At the PET-MAD-S 1.6 (machine-learned potential) level, a neutral Ag-on-Sn antisite defect (site 2 of 2) in Ag₃Au₃Sn₂ (P-6m2, No. 187) (24-atom supercell, elemental reference states) shows a formation energy E_f of -0.12 eV. According to DFT-PBE, the neutral Al vacancy in AlCTaZr (P-3m1, No. 164) (32-atom supercell, elemental reference states) (remark: doubtful) has a formation energy E_f of 2.91 eV. According to DFT-PBEsol, a neutral Zn-on-Mg antisite defect in MgO₄Zn₃ (Pm-3m, No. 221) (32-atom supercell, elemental reference states) has a formation energy E_f of 2.96 eV. According to DFT-PBEsol, a neutral Li interstitial in SnGeSi14 (P-42m) (32-atom cell, from the pure elements) has a formation energy E_f of -0.01 eV. According to DFT-PBE, the neutral Nb vacancy (site 1 of 2) in C₄Nb₂TaTi (P2/m, No. 10) (32-atom supercell, elemental reference states) has a formation energy E_f of 4.87 eV. At the PET-OMat-S (machine-learned potential) level, a neutral La-on-Mo antisite defect in LaMo₆S₈ (R-3, No. 148) (30-atom supercell, elemental reference states) shows a formation energy E_f of 0.49 eV. At the MACE-MPA-0 (machine-learned potential) level, the neutral Si vacancy (next to 4 Si) in GeSi₇ (P-43m, No. 215) (Ge-rich case, periodic cell with 32 atoms) shows a formation energy E_f of 2.60 eV. At the PBE+D3(BJ) level, the neutral S vacancy (site 3 of 6) in HfS₃SeZr (P3m1, No. 156) (36-atom supercell, elemental reference states) shows a formation energy E_f of 3.62 eV. According to RPBE+D3, a neutral C-on-Si antisite defect (site 1 of 3) in C₅GeSi₆ (P31m, No. 157) (36-atom supercell, elemental reference states) (remark: doubtful: it includes the strain energy of another functional's geometry) has a formation energy E_f of 3.85 eV. According to r²SCAN+D4, a neutral P self-interstitial in In₄N₃P (P-43m, No. 215) (32-atom supercell, elemental reference states) has a formation energy E_f of 1.76 eV. At the DFT-r2SCAN level, a neutral Ga self-interstitial in GaN₆Sc₅ (Pm, No. 6) (24-atom supercell, elemental reference states) shows a formation energy E_f of 4.66 eV. According to MACE-MPA-0+D3(BJ) (machine-learned potential), a neutral In-on-Ga antisite defect (site 2 of 5) in Ga₅InTe₆ (Cm, No. 8) (36-atom supercell, elemental reference states) has a formation energy E_f of 0.31 eV. At the PET-OMAD-S+D3(BJ) (machine-learned potential) level, the neutral Se vacancy (site 1 of 4) in Mo₃S₄Se₄W (P3m1, No. 156) (36-atom supercell, elemental reference states) shows a formation energy E_f of 3.08 eV. According to PET-OMAD-S (machine-learned potential), a neutral Si-on-Ru antisite defect in HfRu₂Si₂Sr (P4mm, No. 99) (24-atom supercell, elemental reference states) has a formation energy E_f of 1.33 eV. At the PBE+D3(BJ) level, a neutral As vacancy (site 1 of 5) in Al8P3As5 (Cm) (32-atom cell, from the pure elements) (remark: doubtful: it includes the strain energy of another functional's geometry) shows a formation energy E_f of 4.10 eV. At the r²SCAN+rVV10 level, the neutral Na vacancy in O3-type CrNaS₂ (28-atom supercell, elemental reference states) (remark: doubtful: it includes the strain energy of another functional's geometry) shows a formation energy E_f of 3.00 eV. According to MACE-MPA-0 (machine-learned potential), a neutral Y-on-Au antisite in half-Heusler YAuSn (F-43m) (24-atom cell, from the pure elements) has a formation energy E_f of 3.70 eV. At the DFT-PBEsol level, the neutral Cu vacancy in anti-ReO3 Cu₃N (N-rich case, periodic cell with 32 atoms) shows a formation energy E_f of 0.77 eV. According to DFT-r2SCAN, a neutral Ta vacancy in ZrTaB4 (P6/mmm) (24-atom cell, from the pure elements) (remark: doubtful: it includes the strain energy of another functional's geometry) has a formation energy E_f of 2.20 eV. According to MACE-MPA-0 (machine-learned potential), the neutral Ge vacancy (next to 4 Si) in GeSi₂ (P3m1, No. 156) (Ge-rich case, periodic cell with 36 atoms) has a formation energy E_f of 1.62 eV. At the r²SCAN+rVV10 level, a neutral In self-interstitial in In₂MgSe₄ (R-3m, No. 166) (28-atom supercell, elemental reference states) (remark: doubtful: it includes the strain energy of another functional's geometry) shows a formation energy E_f of 1.64 eV. At the DFT-PBE level, a neutral O interstitial in GeSi₂Sn₃ (P3m1, No. 156) (24-atom supercell, elemental reference states) shows a formation energy E_f of -2.01 eV. According to DFT-PBEsol, the neutral Pt vacancy (next to 2 Pt, 6 Si and 2 Ti) in PtSi₂Ti (Pm, No. 6) (32-atom supercell, elemental reference states) has a formation energy E_f of 3.21 eV. According to PBE+D3, the neutral In vacancy in CuPt-type As₂GaIn (28-atom supercell, elemental reference states) (remark: doubtful: it includes the strain energy of another functional's geometry) has a formation energy E_f of 2.61 eV. At the DFT-PBE level, a neutral Se-on-S antisite defect (next to 1 Cd and 3 Hg) in Cd₄Hg₂S₃Se₃ (P3m1, No. 156) (36-atom supercell, elemental reference states) shows a formation energy E_f of -0.10 eV. At the DFT-r2SCAN level, a neutral Ti vacancy (next to 2 C and 4 N) in Hf3Ti3C2N4 (Cm) (36-atom cell, from the pure elements) shows a formation energy E_f of 3.99 eV. According to MACE-MPA-0 (machine-learned potential), the neutral O vacancy (site 2 of 6) in HfO₈Zr₃ (Amm2, No. 38) (24-atom supercell, elemental reference states) has a formation energy E_f of 5.68 eV. According to MACE-MPA-0 (machine-learned potential), a neutral Cu-on-As antisite defect in AsCu₄Sb (P4mm, No. 99) (24-atom supercell, elemental reference states) has a formation energy E_f of 0.64 eV. According to PET-OMat-S (machine-learned potential), a neutral N self-interstitial in InN₅Sc₄ (R-3m, No. 166) (30-atom supercell, elemental reference states) has a formation energy E_f of 3.20 eV. At the rSCAN level, the neutral Co vacancy in Co₃IrSi₄ (R3, No. 146) (32-atom supercell, elemental reference states) (remark: doubtful: it includes the strain energy of another functional's geometry) shows a formation energy E_f of 0.98 eV. At the DFT-PBEsol level, a neutral Cu vacancy (site 2 of 3) in SrHfCu10 (P6/mmm) (36-atom cell, from the pure elements) shows a formation energy E_f of 1.12 eV. At the DFT-PBE level, the neutral Na vacancy (site 1 of 3) in Na₅O₆Re (C2/m, No. 12) (36-atom supercell, elemental reference states) shows a formation energy E_f of 3.83 eV.